## MgTiAu4, (010) film, about 9 Å thick ({001} on the underlying tetragonal axes)
vdW-DF3-opt2 results
calculated energy gap: 0.00 eV

## CrB-type HfAl (space group Cmcm), (110) surface, 12.3 Å film
vdW-DF-cx results
calculated energy gap: 0.00 eV